1T-TaS2 in P-3m1 by r²SCAN → integrated solar absorptance A_sol of an optically flat surface 55 %, plasmonic figure of merit −ε′/ε″ at 1550 nm 3.03, spectral reflectance at 1550 nm 65 %, reflectance contrast between polarisations at 1550 nm 79 points, middle principal plasma frequency normalised by the highest 1
CaGaSn in P63/mmc by r²SCAN → integrated solar absorptance A_sol of an optically flat surface 47 %, plasmonic figure of merit −ε′/ε″ at 633 nm 0.00, spectral reflectance at 633 nm 58 %, luminous transmittance in daylight (10 nm film) 14 %, reflectance contrast between polarisations at 633 nm 8 points, imaginary part of the interband dielectric function averaged over 800–2500 nm 7.9
SnTe in Pm-3m by r²SCAN → integrated solar absorptance A_sol of an optically flat surface 39 %, plasmonic figure of merit −ε′/ε″ at 633 nm 0.00, spectral reflectance at 633 nm 47 %, luminous transmittance in daylight (10 nm film) 14 %
SrInAl in Pnma by r²SCAN → integrated solar absorptance A_sol of an optically flat surface 43 %, plasmonic figure of merit −ε′/ε″ at 300 nm 1.24, spectral reflectance at 300 nm 66 %, luminous transmittance in daylight (10 nm film) 14 %
HgTe in Pm-3m by r²SCAN+rVV10 → integrated solar absorptance A_sol of an optically flat surface 29 %, plasmonic figure of merit −ε′/ε″ at 800 nm 1.33
Li2NiGe in F-43m by r²SCAN → integrated solar absorptance A_sol of an optically flat surface 31 %, plasmonic figure of merit −ε′/ε″ at 633 nm 1.11, spectral reflectance at 633 nm 67 %, luminous transmittance in daylight (10 nm film) 52 %, reflectance contrast between polarisations at 633 nm 0 points, imaginary part of the interband dielectric function averaged over 800–2500 nm 12.6
BaTl4Pb4 in I4/mmm by r²SCAN+rVV10 → integrated solar absorptance A_sol of an optically flat surface 28 %, plasmonic figure of merit −ε′/ε″ at 633 nm 0.54, spectral reflectance at 633 nm 71 %, luminous transmittance in daylight (10 nm film) 15 %, reflectance contrast between polarisations at 633 nm 3 points, middle principal plasma frequency normalised by the highest 0.75
BaAl2Si2 in I4/mmm by r²SCAN → integrated solar absorptance A_sol of an optically flat surface 57 %, plasmonic figure of merit −ε′/ε″ at 800 nm 0.00, spectral reflectance at 800 nm 36 %, luminous transmittance in daylight (10 nm film) 25 %, reflectance contrast between polarisations at 800 nm 7 points, middle principal plasma frequency normalised by the highest 1